First-principles data

r2SCAN meta-GGA predicts that the recoil ejection of In from the surface of clean In₀.₅Ga₀.₅As(110) surface (In sitting 0.71 Å below the top atom, 3-fold coordinated to substrate As, kicked straight out along the normal, lateral cell area 1.46 nm², 0 K) has a mean length of its In-As bonds to the surface (before the kick) of 2.60 Å, a Bader charge of the kicked In (before the kick) of 0.72 e and a mean Bader charge of the As bonded to it (before the kick) of -0.68 e.